DFT results

Co2C (Pnnm), -0.75% uniaxial strain along [100]
functional: GGA-PBEsol
elastic strain energy: 0.337 meV per atom
uniaxial stress σ (positive in tension): -1.633 GPa

AgGaSe2O8 (#12), under uniaxial strain of +3.6% in the [001] direction, other dimensions fixed
functional: r2SCAN meta-GGA
elastic strain energy: 2.725 meV per atom
uniaxial stress σ (positive in tension): 2.199 GPa

Ta3NbO10 (#1), uniaxially strained by -3% along [100]
functional: r2SCAN meta-GGA
elastic strain energy: 6.047 meV per atom
uniaxial stress σ (positive in tension): -5.071 GPa

Ag3AuCd2O8 (#2), -3.6% (010) biaxial strain
functional: GGA-PBEsol
elastic strain energy: 19.45 meV per atom
mean in-plane stress σ∥ (positive = tensile): -7.027 GPa